[DFT (LDA)] V4WRu, slab cut parallel to the (110) plane, around 8 angstroms thick, outermost ruthenium swapped out for iron: WF = 4.4 eV
[HSEsol] FePt4Ni3 (space group #139), (100) surface, 9.5 Å thick film: WF = 4.8 eV
[DFT (LDA)] Zr2Se3Te (space group #8), 2D form, 2-layer stack (remark: doubtful): WF = 5.3 eV
[vdW-DF-cx] Ca3Pt2In3 (space group #189), (10-10) surface, 19.1 Å thick film: WF = 3.0 eV
[r2SCAN-L] CaMgGa3 (space group #119), (100) surface, 8.5 Å thick film: WF = 3.7 eV
[DFT (r2SCAN)] CaCuO2 (space group #63), (001) surface, 5.7 Å thick film: WF = 3.6 eV
[BEEF-vdW] Au5Ag2Cu (space group #139), (100) surface, 10.0 Å thick film: WF = 4.9 eV
[HSE03+SOC] TaWCr2 (space group Fm-3m), (110) surface, 4.3 Å film: WF = 4.6 eV
[DFT-PBEsol] Sc2ZrN2 (space group #166), (11-20) surface, 8.0 Å thick film: WF = 3.0 eV
[PBEsol+SOC] ErPt (space group Pnma), (100) surface, 3.5 Å film: WF = 2.5 eV
[r2SCAN+D3(BJ)-ATM] ZrPdGe (space group #62), (001) surface, 11.5 Å thick film: WF = 3.6 eV
[vdW-DF2] SrY2Ni4Ga2 (space group C2/m), (001) surface, 7.8 Å film: WF = 3.4 eV
[hybrid DFT (HSE06)] MoIr2, slab cut parallel to the (001) plane, ~11 Å slab cut parallel to {0001} of the hexagonal parent structure, with Ni occupying the outermost Ir sites: WF = 4.5 eV
[r2SCAN+rVV10] mu-Ta7Ni6, (10-11) surface, 12.5 Å thick film: WF = 4.4 eV
[DFT-PBEsol] FeCo4 (space group #166), (0001) surface, 8.0 Å thick film: WF = 4.4 eV
[vdW-DF-C09] Y2Ni2Sn, slab cut parallel to the (100) plane, film thickness ~7 Å, plane indexed on the ordered lattice, Ir replacing the outermost Ni atoms: WF = 2.8 eV
[DFT (r2SCAN)] CoCuSn2 (space group P-3m1), (10-10) surface, 3.4 Å film: WF = 4.5 eV
[r2SCAN+SOC] AuSnBi (space group #216), (110) surface, 7.2 Å thick film (remark: doubtful: the k-mesh, or the interpolation on it, may be too coarse): WF = 4.2 eV
[DFT (LDA)] TiPt2 (space group #71), (010) surface, 7.5 Å thick film: WF = 4.4 eV
[DFT-PBEsol] HfTiFeIr (space group #216), (110) surface, 8.8 Å thick film: WF = 4.4 eV
[DFT-PBEsol] Hf5Pd3 (space group #123), (110) surface, 6.9 Å thick film: WF = 3.9 eV
[DFT-PBEsol] Pt5Pd4 (space group #71), (010) surface, 12.4 Å thick film: WF = 5.3 eV
[DFT (r2SCAN)] D019 Ni3Al, (0001) surface, 8.1 Å thick film (remark: doubtful): WF = 4.9 eV
[BEEF-vdW] Pd4Au3 (space group #71), (001) surface, 9.9 Å thick film: WF = 5.0 eV